Simulation summary

Task: estimate the r²SCAN+rVV10 result for LiUBr$_{2}$Cl$_{4}$ (space group C2, No. 5).
Answer: E above hull 12 meV atom⁻¹, E$_{coh}$ per atom 3.84 eV atom⁻¹, density 4.10 g/cc and spin-orbit-corrected formation energy per atom -1.872 eV atom⁻¹